Crystal & Symmetry & System & Method & Remark & Result \\
\hline
CH2CH adsorbed on Mo(110) precovered with 8.0 O per nm² & - & 1.12 nm² cell & rev-vdW-DF2 & this method missed its lab check on clean surfaces; the layer rearranges into a higher form than its reference, and a lower one may exist & ΔE_form (ref. CH₄(g) and H₂(g)) 1.63 eV \\
gaseous TeMe(SH) & - & - & PBE0-D3(BJ) & - & interatomic distance between the central tellurium atom and the carbon atom of the ligand 2.138 Å; interatomic distance between the central tellurium atom and the sulfur atom of the ligand 2.377 Å; intrinsic atomic orbital charge on the central Te 0.30 e; Q_Bader of the central Te 0.50 e \\
bare, unpassivated (110) RuAl & - & Br atom (bonded to Si; one of 2 alike) of intact adsorbed SiBr4, coverage 1.00 per nm² & RPBE ΔSCF on r²SCAN+rVV10 geometries & its lab check passed, but had no case like this; at best metastable, as a reacted form is lower; a charge-transfer final state, so the main line may lie higher & bromine 3d5/2 electron binding energy below the Fermi level after calibration against a single experimental peak 70.29 eV \\
oxygen vacancy, low-density amorphous InGaZnO₄, 5.24 g/cc & - & 168-atom sample no. 1 & DD-PBE0 + transition-state theory with r²SCAN prefactors & a learned potential made the glass; not checked against measurements; corrected for the glass's own relaxation & activation energy for defect diffusion (charge +2, 100–400 °C) 1.39 eV; log₁₀(D₀ / cm² s⁻¹) for charge state +2, 100–400 °C -2.0 \\
cubic Al & #225 & (111) cleavage through a layer of substitutional Ni on Al sites, 3.63 Ni per nm² or 1 per 4 primitive cells of the plane, neutral cell, cut between atomic planes 2.30 Å apart & DFT (r2SCAN) & this method missed its lab check & change in relaxed ideal work of fracture per Ni atom (energy at the new surface minus that in the bulk, negative if embrittling) 0.16 eV; relative change in relaxed cleavage energy compared with the pristine crystal 4.9 % \\
interstitially dissolved C in the subsurface region of NiAl(110) terminated by Al and Ni & - & 1.4 C atoms/nm², most stable site 2.15 to 4.3 Å deep & RPBE on rescaled rev-vdW-DF2 geometries & the same calculation in rev-vdW-DF2 missed its lab check on pure metals; a whole plane shifted sideways, so it may depend on the slab's size & E_abs(C) relative to gas-phase CH₄ minus 2 H₂ (negative = energetically favorable) 4.10 eV; energy relative to the adsorbed state C* 1.70 eV \\
SiH₃F* → SiH₃* + F* on Ni/Si-terminated NiSi(111) & - & - & harmonic transition-state theory on RPBE//rev-vdW-DF2 & the reactant is unbound in this method, so this means little & log10(k1/s⁻¹), forward step, T = 200 °C 3.2; log10(k1/s⁻¹), forward step, T = 300 °C 4.7; log10(k1/s⁻¹), forward step, T = 400 °C 5.8 \\
vacant O site near the boundary between non-crystalline Al₂O₃ and non-crystalline InGaZn₄O₇ & - & 2.2 Å into the amorphous InGaZn4O7 from interface 1, total charge +2, reaction: H in the O vacancy + H on a nearby anion → the vacancy + H2 & DFT (r2SCAN) & one path at one site in one model; the reactants have a lower arrangement; only H's modes are counted; not checked against measurements & zero-point energy of the transition state minus that of the reactant state, with hydrogen -0.127 eV; zero-point energy contribution to the forward reaction barrier for deuterium -0.090 eV; ΔE_ZPE,rev (H) -0.012 eV; zero-point vibrational energy correction to the reverse activation barrier, deuterium isotope -0.009 eV; ZPE correction to the reaction energy (H) -0.115 eV; ZPE correction to ΔE_rxn with D in place of H -0.081 eV \\
aqueous [Pb(C₃H₄N₂)(H₂O)₄]²⁺ ion & - & roughly square pyramidal, singlet, ligand bound by 1 ring N, protonated at ring N; ligand, in any protonation state: pyrazole & ωB97M-V/SMD//B3LYP-D4 with no outer waters & - & Pb–N(ring) Wiberg bond index 0.36; smallest WBI between Pb and a coordinated water molecule 0.14; max Wiberg BO for Pb–aqua bonds 0.25 \\
reaction Rh(acac)(cod)* → Rh(CH3C(O)CHC(CH2)O)(cod)* + H* on Rh(111) precovered with 0.6 acac per nm² & - & 1.57 nm² cell, acac: acetylacetonate, cod: 1,5-cyclooctadiene & harmonic transition-state theory on rev-vdW-DF2 & this method missed its lab check on clean surfaces' barriers; may be too fast, as any rise to the separated fragments isn't counted & log10(k1/s⁻¹), forward step, T = 200 °C 9.4; log10(k1/s⁻¹), forward step, T = 300 °C 10.1; log10(k1/s⁻¹), forward step, T = 400 °C 10.5 \\
gas-phase reaction between GeH₄ and OH yielding GeH₃ and H₂O by abstraction & - & - & PW6B95-D3(BJ)//ωB97X-D3(BJ) & - & heat of reaction ΔH at 298 K -131.5 kJ/mol \\
Ru(0001)/β-Si₃N₄(0001) CSL heterointerface containing Mo & - & one solute atom per 1.58 nm², matched at 25:3 surface cells, rotated by 30°, Si3N4 strained by 2.6% and 2.6% & RPBE & not checked against measurements; an idealized interface, with no sites tried inside the Si3N4 & energy change on moving the solute from a substitutional site in bulk Ru to the most stable segregation site -0.47 eV \\
monoclinic HfO2 & P21/c & interstitial H next to interstitial H, charge -1, spin 1/2, about Ci symmetry, nucleus: O with 4 Hf at 2.10 to 2.26 Å and 1 H at 2.37 Å, 2.37 Å from the atom with the most spin, mean of 2 alike & DD-PBE0 on HSE06 geometries & this charge is never the stable one & ¹⁷O isotropic hyperfine coupling constant -12.3 MHz; b(¹⁷O) in A∥ = a + 2b -3.54 MHz; ¹⁷O nuclear quadrupole coupling e²Qq/h -0.92 MHz; net unpaired spin inside the atomic Voronoi polyhedron 0.027 electrons \\
amorphous Al₂O₃ with 7.2 OH/nm² & - & reaction O-H* + Hf(MeCp)2Me2 → O-Hf(MeCp)Me2* + MeCpH (Hf(MeCp)2Me2 = dimethylbis(methylcyclopentadienyl)hafnium), 2.22 nm² cell & optB88-vdW//r²SCAN+rVV10 & r2SCAN+rVV10 missed its lab check on barriers; one patch of a glass that a learned potential made; the slab has a lower form & apparent activation energy relative to the separated reactants -0.41 eV \\
hafnon (HfSiO₄) & - & P dopant on a Si site, in its lowest form at each charge & hybrid DFT (HSE06) & not checked against measurements & P_min (q = +1, EF at VBM), lowest principal value of the elastic dipole tensor Pij (P > 0 for expansion) -5.7 eV; elastic dipole tensor, middle principal component, q = +1, EF at VBM, positive if the defect expands the lattice -1.5 eV; maximum eigenvalue of the elastic dipole tensor Pij for q = +1 and EF = E_VBM (positive = expansive) -1.5 eV \\
wurtzite AlN co-doped with Mg (16.7% of cation sites) and Ti (16.7% of cation sites) & - & (0001) film at +1% biaxial strain, one quasi-random Al32Mg8Ti8N48 cell & DFT (LDA) & not checked against measurements & static dielectric tensor component ε11 = ε22 at constant strain (3 ∥ c) 9.90; static relative permittivity εr along c at constant strain 12.99 \\
amorphous SiO₂ with 4.1 OH/nm² & - & reaction O-H* + HfCp(NMe2)3 → O-Hf(C5H5)(NMe2)2* + HNMe2 (HfCp(NMe2)3 = (cyclopentadienyl)tris(dimethylamido)hafnium) at a full inhibitor layer of butylphosphonic acid (bound by BuPO3H2 + OH* → PC4H10O3* + H2O; 3.4 per nm²), less one molecule per cell,, 1.45 nm² cell, gas at 10 Pa & transition-state theory on r²SCAN+rVV10 & not checked against measurements; a spectator ligand has slipped on or left its metal; one patch of a glass that a learned potential made; the slab has a lower form; with estimated vibrations & log10 A (s⁻¹), reaction from the adsorbed state, 250 °C 10.2; log10 of the forward rate constant from the adsorbed state (s⁻¹) at 250 °C -1.6 \\
gas-phase dissociative electron attachment e⁻ + AlMe2(OH2) → AlMe(OH2) + CH3⁻ & - & - & ωB97M-V//ωB97X-D3(BJ) & not checked against measurements & 0 K thermochemical threshold energy 1.93 eV \\
neutral Ag atom interacting with a neutral W atom in vacuum & - & lowest electronic state found, relative to the separate atoms & scalar-relativistic LDA & not checked against measurements; lacks spin-orbit coupling, which matters here & interatomic potential at 1.1 Å 152.8 eV; interatomic potential at 1.2 Å 96.07 eV; interatomic potential at 1.3 Å 60.71 eV; interatomic potential at 1.4 Å 38.45 eV; interatomic potential at 1.5 Å 24.01 eV; interatomic potential at 1.6 Å 14.60 eV \\
a-InGaZnO (In:Ga:Zn = 2:1:2) & - & Ga atom (with a share of the trapped electrons; neighbours O at 1.90, 1.94 and 1.97 Å; nearest metal In at 2.75 Å; 1.58 Å from the defect) at an O vacancy (charge 0; the missing O was bonded to 3 In and 1 Ga; nearest metals Ga at 1.6 Å, In at 1.9 Å, In at 2.4 Å, In at 2.4 Å and Ga at 3.5 Å) & HSE06 ΔSCF on r²SCAN geometries & not checked against measurements; a learned potential made the glass & ΔEB(Ga 2p) with respect to the pristine-film Ga average -0.34 eV \\
AlCl3 adsorbed on bare monoclinic ZrO2(001) & - & coverage 0.93 per nm², intact & r²SCAN+rVV10 & the surface is metastable, as it has a lower form; at best metastable, as a reacted form is lower in r2SCAN+rVV10 & net Bader charge of the adsorbate 0.20 e; vacuum energy level shift on adsorption 0.93 eV \\
non-polar orthorhombic HfO₂ (space group Pbcn) co-doped with 3.12 cat.% Y and 3.12 cat.% Nb & - & stress-free, one quasi-random Hf30YNbO64 cell & DFT (r2SCAN) & not checked against measurements & ΔE relative to the polar Pca2_1 phase 19.1 meV per formula unit \\
cubic C & #227 & substitutional Ga, net spin 1 μB at charge 0 and 0 μB at charge -1 & hybrid DFT (HSE06) & such energies were too low in their lab check & vertical PL energy, conduction band electron captured by the defect at q = 0 4.05 eV; vertical absorption energy for exciting an electron from the defect at charge -1 to the conduction band 4.51 eV; Eem^vert (h⁺ capture, initial q = -1) 0.79 eV; E_opt (vertical), hole photoionization to the valence band from charge 0 1.25 eV \\
aqueous [Zr(NH2O)(OH)(H2O)5]²⁺ & - & distorted dodecahedral, singlet, ligand bound by 1 O on N and 1 amine N; ligand, in any protonation state: hydroxylamine & B3LYP-D4/C-PCM with no outer waters & - & highest vibrational wavenumber in the harmonic approximation 3831 cm^-1 \\
α-NbO₂ & #88 & H dopant on an O site, on the 16f site with 3 Nb neighbours at a mean 2.04 Å & r²SCAN with HSE06 band edges & a further charge may be stable; this method missed its lab check & lower end of the stable charge-state range 0.00 e \\
bare Ag(111) & - & ordered monolayer of the carboxylic acid C13H26O2 (R-COOH → RCOO* + ½ H2, R = dodecyl), 5.56 molecules per nm², 2 per cell & BEEF-vdW on rev-vdW-DF2 geometries & this kind of calculation missed its lab check; such changes were mostly too negative & work function change upon coating -0.07 eV \\
gas-phase reaction Te(NEt2)2 → Te(NHEt)(NEt2) + C2H4 & - & - & ωB97M(2)//PBE0-D3(BJ) & not checked against measurements & heat of reaction at 298 K (ΔH, negative if exothermic) 78.4 kJ/mol \\
gas-phase reaction PtF6 → PtF5 + F & - & - & a collision-limit estimate on r²SCAN-D4//PBE0-D3(BJ) with Lindemann falloff & not checked against measurements; spin-orbit coupling is treated only roughly & decadic logarithm of the maximum rate coefficient in s⁻¹ at 300 °C in 100 Pa of N₂ -6.4 \\
orthorhombic TiSi₂ & #70 & C54 structure, axes b < a < c, in biaxial tension in (010), equal strains in the plane, free along its normal & DFT (r2SCAN) & - & minimum phonon frequency over q-points commensurate with a small supercell at a biaxial strain of 6% (excluding acoustic modes at Γ, imaginary given as negative) 3.89 THz; minimum phonon frequency over q-points commensurate with a small supercell at a biaxial strain of 8% (excluding acoustic modes at Γ, imaginary given as negative) 3.46 THz \\
cubic Mo₃Si & #223 & Cu dopant on a Mo site & PBEsol + defect scattering theory & not checked against measurements & residual resistivity per atomic percent in the dilute limit 25.5 μΩ cm per at.% \\
the gas-phase dissociative ionization e⁻ + LaMe3 → LaMe2 + CH3⁺ + 2 e⁻ & - & - & PBE0-D3(BJ)//ωB97X-D3(BJ) & not checked against measurements & 0 K thermochemical threshold energy 12.63 eV \\
non-crystalline In-Ga oxide of metal composition In:Ga = 2:1 & - & O atom (bonded to 1 In and 2 Ga; 2.83 Å from the defect) at an O vacancy holding one H (charge +1; as H on metal; the missing O was bonded to 3 In and 1 Ga; nearest metals In at 2.1 Å, Ga at 2.1 Å, In at 2.4 Å, In at 2.6 Å and In at 3.3 Å) & DFT (r2SCAN) & such values missed their lab check; a learned potential made the glass & NQCC C_Q for ¹⁷O 5.96 MHz; asymmetry parameter η of the electric field gradient tensor 0.62 \\